{"formula": "Cd2SnSiAs4", "sg": "I-4", "xc": "SOGGA", "formation energy [eV per atom]": -0.06}
{"formula": "tantalum titanium molybdenum sulfide TaTiMoS6", "sg": "P3m1", "xc": "mBEEF", "remark": "doubtful: it includes the strain energy of another functional's geometry", "formation energy [eV per atom]": -1.00}
{"formula": "scandium indium nitride Sc6InN7", "sg": "Immm", "xc": "WC", "remark": "doubtful: it includes the strain energy of another functional's geometry", "formation energy [eV per atom]": -1.99}
{"formula": "W-Mo-Rh-Pt compound WMoRhPt", "sg": "Pmmm", "xc": "DFT (r2SCAN)", "formation energy [eV per atom]": -0.24}
{"formula": "Mo-Ru-Ag compound MoRu2Ag", "sg": "P4/mmm", "xc": "optB88-vdW", "remark": "doubtful: it includes the strain energy of another functional's geometry", "formation energy [eV per atom]": 0.33}
{"formula": "HgIn4Sb4S", "sg": "R3m", "xc": "mBEEF", "remark": "doubtful: the cell isn't fully relaxed", "formation energy [eV per atom]": -0.20}
{"formula": "tantalum copper arsenide Ta2CuAs4", "sg": "P-4m2", "xc": "LAK", "remark": "doubtful: it includes the strain energy of another functional's geometry", "formation energy [eV per atom]": -0.01}
{"formula": "Cu3TaS2Te2", "sg": "Cmm2", "xc": "MS-PBEl", "remark": "doubtful: it includes the strain energy of another functional's geometry", "formation energy [eV per atom]": -0.40}
{"formula": "ZnCd3SSe2Te", "sg": "Cm", "xc": "hybrid DFT (HSE06)", "formation energy [eV per atom]": -0.72}
{"formula": "Sn3Ge5", "sg": "Pmm2", "xc": "SCAN", "remark": "doubtful: it includes the strain energy of another functional's geometry", "formation energy [eV per atom]": 0.07}
{"formula": "TiAu2Zn", "sg": "Fm-3m", "xc": "DFT (r2SCAN)", "formation energy [eV per atom]": -0.38}
{"formula": "MoCu2", "sg": "P6/mmm", "xc": "RPA@r2SCAN", "formation energy [eV per atom]": 0.27}